{"compound": "monoclinic BaNb2O6", "space_group": "C2/m, No. 12", "method": "DFT-PBEsol", "G_VRH [GPa]": 40.58, "E_VRH [GPa]": 105.6, "Poisson's ratio (Hill)": 0.301, "longitudinal acoustic velocity (polycrystalline average) [km/s]": 5.336, "transverse acoustic velocity v_T in polycrystalline form [km/s]": 2.845}
{"compound": "tetragonal Ag2AsCuSe4", "space_group": "I-4, No. 82", "method": "SevenNet-0 (machine-learned potential)", "G_VRH [GPa]": 7.11, "E_VRH [GPa]": 20.30, "single-crystal elastic constant C11 [GPa]": 57.41, "single-crystal elastic constant C12 [GPa]": 47.19, "single-crystal elastic constant C13 [GPa]": 42.69, "single-crystal elastic constant C33 [GPa]": 46.60}
{"compound": "tetragonal ClK2NaO", "space_group": "P4/mbm, No. 127", "method": "SevenNet-l3i5 (machine-learned potential)", "G_VRH [GPa]": 14.40, "E_VRH [GPa]": 35.40, "single-crystal elastic constant C11 [GPa]": 36.35, "single-crystal elastic constant C12 [GPa]": 17.82, "single-crystal elastic constant C13 [GPa]": 9.45, "single-crystal elastic constant C33 [GPa]": 50.35}
{"compound": "tetragonal Si2TiV2", "space_group": "P4/mbm, No. 127", "method": "PET-MAD-S 1.6 (machine-learned potential)", "G_VRH [GPa]": 118.3, "E_VRH [GPa]": 284.7, "single-crystal elastic constant C11 [GPa]": 334.1, "single-crystal elastic constant C12 [GPa]": 89.05, "single-crystal elastic constant C13 [GPa]": 81.77, "single-crystal elastic constant C33 [GPa]": 272.4}
{"compound": "monoclinic HfMgO4Zn", "space_group": "Cm, No. 8", "method": "SevenNet-l3i5+D3(BJ) (machine-learned potential)", "G_VRH [GPa]": 49.04, "E_VRH [GPa]": 132.3, "maximum zone-centre vibrational frequency of the computational cell [cm⁻¹]": 720.6, "excess enthalpy over a mechanical mixture of C2/m Zn2HfO4 and C2/m Mg2HfO4 [meV atom⁻¹]": 5.843, "Poisson's ratio (Hill)": 0.349, "longitudinal acoustic velocity (polycrystalline average) [km/s]": 5.899}
{"compound": "tetragonal Ga2YZn", "space_group": "P4/mmm, No. 123", "method": "SevenNet-0 (machine-learned potential)", "G_VRH [GPa]": 26.03, "E_VRH [GPa]": 68.55, "single-crystal elastic constant C11 [GPa]": 84.15, "single-crystal elastic constant C12 [GPa]": 53.31, "single-crystal elastic constant C13 [GPa]": 48.85, "single-crystal elastic constant C33 [GPa]": 90.84}
{"compound": "rock-salt OSr", "observed": "shear modulus = 59 GPa (rocksalt), Young's modulus = 143 GPa (cubic, polycrystal, 293 K, isotropic average from single-crystal data), C11 = 170 GPa (298 K), C12 = 45 GPa (NaCl type, single crystal, 298 K), C44 = 56 GPa (NaCl type, single crystal, 298 K)", "method": "DFT (LDA)", "G_VRH [GPa]": 64.24, "E_VRH [GPa]": 160.1, "single-crystal elastic constant C11 [GPa]": 210.3, "single-crystal elastic constant C12 [GPa]": 52.31, "single-crystal elastic constant C44 [GPa]": 55.93}
{"compound": "trigonal Cu3O2Rb", "space_group": "P-3m1, No. 164", "method": "MACE-MPA-0 (machine-learned potential)", "G_VRH [GPa]": 8.33, "E_VRH [GPa]": 22.70, "single-crystal elastic constant C11 [GPa]": 55.97, "single-crystal elastic constant C12 [GPa]": 25.45, "single-crystal elastic constant C13 [GPa]": 12.64, "single-crystal elastic constant C33 [GPa]": 40.09}
{"compound": "NbNi", "space_group": "P4/mmm", "observed": "NbNi (amorphous): Young's modulus = 132 GPa (298 K)", "method": "PET-OMat-S (machine-learned potential)", "G_VRH [GPa]": 52.33, "E_VRH [GPa]": 143.0, "single-crystal elastic constant C11 [GPa]": 310.9, "single-crystal elastic constant C12 [GPa]": 103.9, "single-crystal elastic constant C13 [GPa]": 124.3, "single-crystal elastic constant C33 [GPa]": 277.4}
{"compound": "trigonal O9SnSr3Ti2", "space_group": "P-3m1, No. 164", "method": "MACE-MPA-0 (machine-learned potential)", "G_VRH [GPa]": 95.80, "E_VRH [GPa]": 239.9, "single-crystal elastic constant C11 [GPa]": 288.6, "single-crystal elastic constant C12 [GPa]": 98.64, "single-crystal elastic constant C13 [GPa]": 98.38, "single-crystal elastic constant C33 [GPa]": 282.6}
{"compound": "monoclinic C2NbW2Zr", "space_group": "Pm, No. 6", "method": "SevenNet-0 (machine-learned potential)", "G_VRH [GPa]": 80.78, "E_VRH [GPa]": 219.1, "Poisson's ratio (Hill)": 0.356, "longitudinal acoustic velocity (polycrystalline average) [km/s]": 5.628, "transverse acoustic velocity v_T in polycrystalline form [km/s]": 2.661, "elastic-constant Debye temperature T_D [K]": 370.1}
{"compound": "Ti6AgIn", "space_group": "Pm-3", "method": "DFT-HSE06", "G_VRH [GPa]": 77.79, "E_VRH [GPa]": 193.4, "single-crystal elastic constant C11 [GPa]": 244.7, "single-crystal elastic constant C12 [GPa]": 65.75, "single-crystal elastic constant C44 [GPa]": 70.84, "maximum zone-centre vibrational frequency of the computational cell [cm⁻¹]": 341.4}